Computed values

formula, system, method, remark, shortest distance from the molecule's O to the surface's H [Å], shortest distance from the molecule's Mo to the surface's N [Å], height of the precursor's Mo above the undisturbed layer's top heavy atom [Å], net Bader charge of the adsorbed molecule [e]
amorphous Si3N4 with surface densities of 4.3 NH2 and 4.3 NH per nm², "MoO2Cl2 adsorbed on a full inhibitor layer of CF3COOH (bound by CF3COOH + NH2* → C2O2F3* + NH3; 3.4 per nm²), less one molecule per cell,, 1.16 nm² cell", r2SCAN+rVV10, one patch of a glass that a learned potential made; the slab has a lower form, 2.11, 2.40, -2.0, -0.13